Task: estimate the PBEsol result for orthorhombic CoCuInBi(010) (Pmc2_1) (slab thickness = 11.0 Å).
Answer: γ_surf 0.59 J/m²

Task: estimate the r2SCAN result for an As_S center (site 2 of 3) in orthorhombic Sr2ZnS3 (Pnma) (sublattice concentration 1/24).
Answer: total spin moment m_s of the cell 1 Bohr magnetons and largest on-site spin moment 0.376 Bohr magnetons

Q: What does EAM (force field) give for tetragonal CoPt4Ni4 (I4/mmm)?
A: The elastic stiffness constant C44 is 83.76 GPa, the Voigt-Reuss-Hill Poisson ratio ν_VRH is 0.376, the polycrystalline longitudinal sound velocity is 4.232 km/s, the transverse wave speed c_T in a polycrystalline solid is 1.884 km/s and the Debye temperature from elastic wave velocities is 273.3 K.

Task: estimate the r2SCAN result for TiAl2 (Pmmn).
Answer: N(E) within ~0.4 eV of E_F 0.655 states/eV per atom

Q: What does r2SCAN give for rhombohedral Ga2Al5P4Sb3 (R3m)?
A: The formation energy is -0.42 eV per atom.

Q: What does r2SCAN give for orthorhombic CsLi2Sb(100) (Pmmn) (slab thickness = 19.1 Å)?
A: The CBM depth below vacuum is 2.09 eV.

Q: What does PET-MAD-S 1.6 (machine-learned potential) give for tetragonal Mg4ScSe5 (I4/mmm)?
A: The formation energy is -1.53 eV per atom.

Q: What does HSE06 give for cubic Ta2NbRu(110) (Fm-3m) (slab thickness = 9.0 Å)?
A: The calculated band gap E_g is 0.00 eV.

Task: estimate the PBEsol result for an Al_La (q = 0) center in tetragonal LaY2AlC (P4/mmm) (40-atom cell, chemical potentials of the pure elements).
Answer: defect formation enthalpy ΔH_f 0.99 eV

Task: estimate the PBEsol result for a V_Se (q = 0) center (next to 1 Ag and 3 Cd) in monoclinic AgCd2GaSe4 (Cm) (32-atom cell, chemical potentials of the pure elements).
Answer: defect formation enthalpy ΔH_f 1.78 eV

Task: estimate the r2SCAN result for monoclinic V2GeO6 (C2/m).
Answer: calculated band gap E_g 0.00 eV

Task: estimate the r2SCAN result for a Re_Ir center in Ir (6.25% Re substitution).
Answer: N(E) within ~0.4 eV of E_F 0.878 states/eV per atom

Task: estimate the PBEsol result for the (110) surface of Cs2SeCl6 (Fm-3m) (14.5 Å film).
Answer: CBM depth below vacuum 4.12 eV

Q: What does r2SCAN+D4 give for Al2S2Se (C2/m) (remark: doubtful: it includes the strain energy of another functional's geometry)?
A: The formation energy is -1.16 eV per atom.

Task: estimate the PBEsol result for a neutral O vacancy (next to 3 Cd and 1 In) in CuCd6InO8 (P-42m) (32-atom cell) (remark: doubtful: it relaxed to a cell whose proportions differ from the given one's by over 8%).
Answer: N(E) within ~0.4 eV of E_F 0.371 states/eV per atom, total spin moment m_s of the cell 0.097 Bohr magnetons and largest on-site spin moment 0.231 Bohr magnetons

Task: estimate the r2SCAN result for orthorhombic Co5Ir7 (Cmmm).
Answer: net spin moment 0.85 μ_B/atom

Task: estimate the HSE06 result for the (101) surface of Mg2Sc2Ir4B (I4/mmm) (14.0 Å film).
Answer: calculated band gap E_g 0.00 eV

Q: What does HSE06 give for a V_Pb (q = 0) center (next to 2 S, 1 Se and 3 Te) in monoclinic Pb4SSeTe2 (P2/m) (calculated in a cell of 32 atoms)?
A: The calculated max. energy gap near E_F is 1.047 eV and the calculated energy of the lowest unoccupied state relative to the highest occupied state is 0.000 eV.

Task: estimate the HSE12 result for the (10-11) surface of AlB2-type YB2 (P6/mmm) (15.9 Å film).
Answer: calculated band gap E_g 0.00 eV
In experiments on bulk YB2 (P6/mmm), the band gap is 0 eV (metallic, no gap).

Q: What does HSE06 give for trigonal Ag2Cu5Al5 (P3m1)?
A: The N(E) within ~0.4 eV of E_F is 0.256 states/eV per atom.

Task: estimate the r2SCAN result for Ni2Se3 (R-3c).
Answer: N(E) within ~0.2 eV of E_F 0.559 states/eV per atom

Q: What does LDA give for a sheet of rhombohedral AgP2BiSe6 (R-3) (1-layer)?
A: The electron effective mass is 0.19 m0.

Task: estimate the PBEsol+DMFT result for a Vac_S (q = 0) center (site 2 of 4) in monoclinic Hf3VS8 (P2/m) (calculated in a cell of 24 atoms).
Answer: largest paramagnetic-state d-shell local moment at long times 1.724 Bohr magnetons and maximum instantaneous local moment of a d shell 2.231 Bohr magnetons

Q: What does PBEsol give for orthorhombic Ti5Ru6Sb (Immm) (remark: doubtful: the average over energy may be far from the value at the Fermi level itself, and can even change the other way)?
A: The N(E) within ~0.4 eV of E_F is 0.580 states/eV per atom.